Simulation summary

formula & symmetry & functional & result & experiment \\
\hline
LaCrRuO$_6$ & P-1 & r2SCAN+U shifted to the HSE06 gap & RI (long-wavelength limit) 2.43; high-frequency dielectric constant 5.90; n at 589 nm 2.83; long-wavelength Δn 0.341; birefringence value (Δn) at λ = 589 nm 0.760; direct absorption edge (α = 1 μm⁻¹) 2.21 eV & - \\
Ba2Cu2NpS5 & C2/m & r2SCAN shifted to the HSE06 gap & RI (long-wavelength limit) 2.56; high-frequency dielectric constant 6.56; n at 589 nm 2.98; long-wavelength Δn 0.246; birefringence value (Δn) at λ = 589 nm 0.527; direct absorption edge (α = 1 μm⁻¹) 1.94 eV & - \\
KLiPbO$_2$ & C2/m & r2SCAN+rVV10 shifted to the HSE06 gap & RI (long-wavelength limit) 2.00; high-frequency dielectric constant 3.98; n at 589 nm 2.09; long-wavelength Δn 0.128; birefringence value (Δn) at λ = 589 nm 0.157; Abbe's number 14 & - \\
VO(PO4) & P4/n & r2SCAN+rVV10 shifted to the HSE06 gap & RI (long-wavelength limit) 2.09; high-frequency dielectric constant 4.35; n at 589 nm 2.17; long-wavelength Δn 0.044; birefringence value (Δn) at λ = 589 nm 0.014; Abbe's number 16 & - \\
C$_{15}$H$_{12}$ClNO$_5$ & P-1 & r2SCAN+rVV10 shifted to the HSE06 gap & RI (long-wavelength limit) 1.80; high-frequency dielectric constant 3.25; n at 589 nm 1.87; long-wavelength Δn 0.462; birefringence value (Δn) at λ = 589 nm 0.538; Abbe's number 15 & - \\
LaGaSe$_3$ & C2/m & r2SCAN+rVV10 shifted to the HSE06 gap & RI (long-wavelength limit) 2.73; high-frequency dielectric constant 7.47; n at 589 nm 3.02; long-wavelength Δn 0.142; birefringence value (Δn) at λ = 589 nm 0.192; direct absorption edge (α = 1 μm⁻¹) 2.44 eV & - \\
Cs4CeF7 & C2/m & r2SCAN+U shifted to the HSE06 gap & RI (long-wavelength limit) 1.46; high-frequency dielectric constant 2.14; n at 589 nm 1.47; long-wavelength Δn 0.014; birefringence value (Δn) at λ = 589 nm 0.015; Abbe's number 74 & - \\
Cr3O4 & I41/amd & r2SCAN+U shifted to the HSE06 gap & RI (long-wavelength limit) 2.26; high-frequency dielectric constant 5.11; n at 589 nm 2.38; long-wavelength Δn 0.002; birefringence value (Δn) at λ = 589 nm 0.009; Abbe's number 12 & - \\
AsS$_5$Cl & P1 & r2SCAN+rVV10 shifted to the HSE06 gap & RI (long-wavelength limit) 2.22; high-frequency dielectric constant 4.95; n at 589 nm 2.34; long-wavelength Δn 0.291; birefringence value (Δn) at λ = 589 nm 0.372; Abbe's number 14 & - \\
Na$_3$BaCa$_2$BiSb$_2$ & Amm2 & r2SCAN shifted to the HSE06 gap with spin–orbit coupling & RI (long-wavelength limit) 3.04; high-frequency dielectric constant 9.25; n at 589 nm 3.96; long-wavelength Δn 0.030; birefringence value (Δn) at λ = 589 nm 0.608; direct absorption edge (α = 1 μm⁻¹) 1.47 eV & - \\
Zn$_2$(PO$_4$)F & C2/c & r2SCAN shifted to the HSE06 gap & RI (long-wavelength limit) 1.67; high-frequency dielectric constant 2.80; n at 589 nm 1.69; long-wavelength Δn 0.014; birefringence value (Δn) at λ = 589 nm 0.015; Abbe's number 73 & - \\
RbScCl4 & Pbcn & r2SCAN+rVV10 shifted to the HSE06 gap & RI (long-wavelength limit) 1.64; high-frequency dielectric constant 2.69; n at 589 nm 1.67; long-wavelength Δn 0.021; birefringence value (Δn) at λ = 589 nm 0.024; Abbe's number 34 & - \\
LiCdF$_3$ & P6$_3$22 & r2SCAN shifted to the HSE06 gap & RI (long-wavelength limit) 1.50; high-frequency dielectric constant 2.25; n at 589 nm 1.51; long-wavelength Δn 0.015; birefringence value (Δn) at λ = 589 nm 0.015; Abbe's number 75 & - \\
CoP$_4$O$_{12}$ & P-1 & r2SCAN+U shifted to the HSE06 gap & RI (long-wavelength limit) 1.80; high-frequency dielectric constant 3.23; n at 589 nm 1.91; long-wavelength Δn 0.332; birefringence value (Δn) at λ = 589 nm 0.494; Abbe's number 7.0 & - \\
Na$_2$UTiO$_6$ & R3 & r2SCAN shifted to the HSE06 gap & RI (long-wavelength limit) 2.00; high-frequency dielectric constant 3.99; n at 589 nm 2.05; long-wavelength Δn 0.205; birefringence value (Δn) at λ = 589 nm 0.233; Abbe's number 24 & - \\
Ba$_2$SrWN$_4$ & Pmn2$_1$ & r2SCAN shifted to the HSE06 gap & RI (long-wavelength limit) 2.26; high-frequency dielectric constant 5.12; n at 589 nm 2.39; long-wavelength Δn 0.029; birefringence value (Δn) at λ = 589 nm 0.043; direct absorption edge (α = 1 μm⁻¹) 3.02 eV & - \\
Tl3Nd2DyTe6 & C2/m & r2SCAN+rVV10 shifted to the HSE06 gap & RI (long-wavelength limit) 3.01; high-frequency dielectric constant 9.08; n at 589 nm 3.58; long-wavelength Δn 0.030; birefringence value (Δn) at λ = 589 nm 0.026; direct absorption edge (α = 1 μm⁻¹) 2.19 eV & - \\
TlCd2InCl8 & C2/m & r2SCAN+rVV10 shifted to the HSE06 gap & RI (long-wavelength limit) 1.88; high-frequency dielectric constant 3.53; n at 589 nm 1.93; long-wavelength Δn 0.052; birefringence value (Δn) at λ = 589 nm 0.057; Abbe's number 25 & - \\
C$_9$H$_{10}$BF$_4$NO$_2$ & P-1 & r2SCAN+rVV10 shifted to the HSE06 gap & RI (long-wavelength limit) 1.72; high-frequency dielectric constant 2.95; n at 589 nm 1.79; long-wavelength Δn 0.498; birefringence value (Δn) at λ = 589 nm 0.629; Abbe's number 12 & - \\
BaCo(CO3)F2 & P63 & r2SCAN+U shifted to the HSE06 gap & RI (long-wavelength limit) 1.68; high-frequency dielectric constant 2.81; n at 589 nm 1.69; long-wavelength Δn 0.108; birefringence value (Δn) at λ = 589 nm 0.115; Abbe's number 59 & - \\
LiHfON & P4/mmm & r2SCAN shifted to the HSE06 gap & RI (long-wavelength limit) 3.14; high-frequency dielectric constant 9.84; n at 589 nm 2.18; long-wavelength Δn 1.247; birefringence value (Δn) at λ = 589 nm 0.155; direct absorption edge (α = 1 μm⁻¹) 0.75 eV & - \\
K$_2$ThO$_3$ & C2/m & r2SCAN shifted to the HSE06 gap & RI (long-wavelength limit) 1.78; high-frequency dielectric constant 3.16; n at 589 nm 1.80; long-wavelength Δn 0.054; birefringence value (Δn) at λ = 589 nm 0.058; Abbe's number 42 & - \\
RbPuS$_4$ & P4/nbm & r2SCAN shifted to the HSE06 gap & RI (long-wavelength limit) 2.34; high-frequency dielectric constant 5.45; n at 589 nm 2.80; long-wavelength Δn 0.434; birefringence value (Δn) at λ = 589 nm 1.116; direct absorption edge (α = 1 μm⁻¹) 2.18 eV & - \\
FrAuS & Cmcm & r2SCAN+rVV10 shifted to the HSE06 gap & RI (long-wavelength limit) 2.15; high-frequency dielectric constant 4.64; n at 589 nm 2.26; long-wavelength Δn 0.335; birefringence value (Δn) at λ = 589 nm 0.405; Abbe's number 14 & - \\
cubic K2LiAlF6 & Fm-3m & r2SCAN shifted to the HSE06 gap & RI (long-wavelength limit) 1.42; high-frequency dielectric constant 2.00; n at 589 nm 1.42; Abbe's number 140; direct absorption edge (α = 1 μm⁻¹) 10.62 eV; theoretical energy difference ΔE (absorption onset minus band gap) 0.41 eV & K2LiAlF6 (phase not stated): refractive index = 1.391 (at 589 nm, middle principal value) \\
SrCa$_2$WN$_4$ & Pmn2$_1$ & r2SCAN shifted to the HSE06 gap & RI (long-wavelength limit) 2.21; high-frequency dielectric constant 4.87; n at 589 nm 2.30; long-wavelength Δn 0.021; birefringence value (Δn) at λ = 589 nm 0.027; Abbe's number 18 & - \\
SrTeSe$_2$ & Cmc2$_1$ & r2SCAN+rVV10 shifted to the HSE06 gap & RI (long-wavelength limit) 2.94; high-frequency dielectric constant 8.64; n at 589 nm 3.27; long-wavelength Δn 0.726; birefringence value (Δn) at λ = 589 nm 0.922; direct absorption edge (α = 1 μm⁻¹) 0.98 eV & - \\
TiHSeBr & R3m & r2SCAN+rVV10 shifted to the HSE06 gap & RI (long-wavelength limit) 3.04; high-frequency dielectric constant 9.24; n at 589 nm 3.86; long-wavelength Δn 0.396; birefringence value (Δn) at λ = 589 nm 0.935; direct absorption edge (α = 1 μm⁻¹) 2.16 eV & - \\
sodium perchlorate & Pnma & r2SCAN shifted to the HSE06 gap & RI (long-wavelength limit) 1.57; high-frequency dielectric constant 2.46; n at 589 nm 1.58; long-wavelength Δn 0.008; birefringence value (Δn) at λ = 589 nm 0.009; Abbe's number 77 & NaClO4 (Cmcm): size of the birefringence = 0.012; NaClO4 (orthorhombic, Cmcm): refractive index = 1.4617 (at 589 nm) \\
Rb$_2$K$_3$IO$_6$ & C2/m & r2SCAN shifted to the HSE06 gap & RI (long-wavelength limit) 1.69; high-frequency dielectric constant 2.84; n at 589 nm 1.71; long-wavelength Δn 0.014; birefringence value (Δn) at λ = 589 nm 0.016; Abbe's number 39 & - \\
RbLiMoCl$_6$ & C2 & r2SCAN+U+rVV10 shifted to the HSE06 gap & RI (long-wavelength limit) 1.84; high-frequency dielectric constant 3.39; n at 589 nm 1.89; long-wavelength Δn 0.095; birefringence value (Δn) at λ = 589 nm 0.149; direct absorption edge (α = 1 μm⁻¹) 1.67 eV & - \\
Na$_5$Ni$_2$(CO$_3$)$_2$(PO$_4$)$_2$ & Pm & r2SCAN+U shifted to the HSE06 gap & RI (long-wavelength limit) 1.85; high-frequency dielectric constant 3.43; n at 589 nm 1.65; long-wavelength Δn 0.393; birefringence value (Δn) at λ = 589 nm 0.309; direct absorption edge (α = 1 μm⁻¹) 1.24 eV & - \\